Calculated properties

formula & system & theory & remark & result \\
\hline
methylated amorphous SiO2 (a model of SiOCH), with 2.8 Si-CH3 and 1.4 OH per nm² & reaction OH* + aniline → NHPh* + H2O, 1.45 nm² cell, gas at 10 Pa & transition-state theory on HSE06-D3(BJ)//r²SCAN+rVV10 & r2SCAN+rVV10 missed its lab check on sticking probabilities; one patch of a glass that a learned potential made; the slab may have a lower form; with estimated vibrations & E_a(from adsorbed state, 250 °C) in the Arrhenius rate law 1.73 eV; log10 of the surface reaction rate constant relative to the adsorbed state, k in s⁻¹, T = 250 °C -4.8; log10 of the backward rate constant (s⁻¹) at 250 °C 2.5; log10 of the reactive sticking probability at 250 °C -13.3 \\
a-Si₃N₄ slab terminated by NH₂ (4.3 nm⁻²) and NH (4.3 nm⁻²) & reaction N-H* + Ru(EtCp)2 → N-Ru(EtCp)* + EtCpH (Ru(EtCp)2 = bis(ethylcyclopentadienyl)ruthenium) at a full inhibitor layer of butanoic acid (bound by nPrCOOH + NH2* → C4H7O2* + NH3; 4.3 per nm²), less one molecule per cell,, 10 Pa gas pressure, 1.16 nm² cell & transition-state theory on rev-vdW-DF2//r²SCAN+rVV10 & not checked against measurements; an unconfirmed saddle; its edge-sharing tetrahedra may be unusually reactive; one patch of a glass that a learned potential made; the slab has a lower form; with estimated vibrations & E_a(from adsorbed state, 250 °C) in the Arrhenius rate law 3.90 eV; log10 of the surface reaction rate constant relative to the adsorbed state, k in s⁻¹, T = 250 °C -24.7; log10 of the backward rate constant (s⁻¹) at 250 °C 2.8; log10 of the reactive sticking probability at 250 °C -37.4 \\
clean W(110) & reaction AlMe3 → AlMe2* + Me* (AlMe3 = trimethylaluminium) at a full inhibitor layer of aniline (bound by aniline → C6H6N* + ½ H2; 2.0 per nm²), less one molecule per cell,, 10 Pa gas pressure, 1.48 nm² cell & transition-state theory on optB88-vdW//r²SCAN+rVV10 & not checked against measurements; with estimated vibrations & E_a(from adsorbed state, 250 °C) in the Arrhenius rate law 0.21 eV; log10 of the surface reaction rate constant relative to the adsorbed state, k in s⁻¹, T = 250 °C 11.1; log10 of the backward rate constant (s⁻¹) at 250 °C 7.3; log10 of the reactive sticking probability at 250 °C 0.0 \\
clean Ru(0001) & reaction Ru(EtCp)(dmpd) → C14H19Ru* + H* (by C-H scission; Ru(EtCp)(dmpd) = (2,4-dimethylpentadienyl)(ethylcyclopentadienyl)ruthenium) at a full inhibitor layer of acetic acid (bound by AcOH → C2H3O2* + ½ H2; 7.6 per nm²), less one molecule per cell,, 10 Pa gas pressure, 1.57 nm² cell & transition-state theory on optB88-vdW//r²SCAN+rVV10 & not checked against measurements; with estimated vibrations & E_a(from adsorbed state, 250 °C) in the Arrhenius rate law 1.58 eV; log10 of the surface reaction rate constant relative to the adsorbed state, k in s⁻¹, T = 250 °C -1.2; log10 of the reactive sticking probability at 250 °C -14.3 \\